Simulation summary

We ran HSE06 (relaxed in HSE06) + transition-state theory with r2SCAN prefactors on an O vacancy in amorphous In-Zn oxide (In:Zn = 1:2) (156-atom sample no. 7) (remark: a learned potential made the glass; not checked against measurements) and found that its log10 of the diffusion pre-exponential factor D0 in cm²/s, charge state +2, 100 to 400 °C is -1.4.
When interstitial H in amorphous In-Zn oxide (In:Zn = 2:1) (168-atom sample no. 7) is calculated with HSE06 + transition-state theory with r2SCAN prefactors (remark: a learned potential made the glass; the activation energy is too high, to judge by measurements), the log10 of the diffusion pre-exponential factor D0 in cm²/s, charge state +1, 100 to 400 °C is -1.6.
When interstitial H in amorphous Ga-Zn-O with an Ga/Zn atomic ratio of 1/5 (S5 (150-atom structural model)) is calculated with r2SCAN + transition-state theory (remark: a learned potential made the glass; the activation energy is too high, to judge by measurements), the log10 of the diffusion pre-exponential factor D0 in cm²/s, charge state +1, 100 to 400 °C is -0.6.
When interstitial H in amorphous In-Ga-Zn oxide (In:Ga:Zn = 1:4:1) (174-atom sample no. 6) is calculated with HSE06 (relaxed in HSE06) + transition-state theory with r2SCAN prefactors (remark: a learned potential made the glass; the activation energy is too high, to judge by measurements), the log10 of the diffusion pre-exponential factor D0 in cm²/s, charge state +1, 100 to 400 °C is -1.0.
We ran r2SCAN + transition-state theory on H interstitial in amorphous In-Ga-Zn-O (In:Ga:Zn = 2:1:2) (S5 (161-atom structural model)) (remark: a learned potential made the glass; the activation energy is too high, to judge by measurements) and found that its log10 of the diffusion pre-exponential factor D0 in cm²/s, charge state +1, 100 to 400 °C is -1.8.
We ran HISS + transition-state theory with r2SCAN prefactors on vacant O site in amorphous In–Ga oxide (In:Ga = 3:1) (S4 (180-atom structural model)) (remark: a learned potential made the glass; not checked against measurements; corrected for the glass's own relaxation; a lower path may be missing) and found that its log10 of the diffusion pre-exponential factor D0 in cm²/s, charge state +2, 100 to 400 °C is -1.1.
We ran HSE06 + transition-state theory with r2SCAN prefactors on interstitial H in amorphous In-Ga-O with an In/Ga atomic ratio of 1/2 (S5 (180-atom structural model)) (remark: a learned potential made the glass; the activation energy is too high, to judge by measurements) and found that its log10 of the diffusion pre-exponential factor D0 in cm²/s, charge state +1, 100 to 400 °C is -0.4.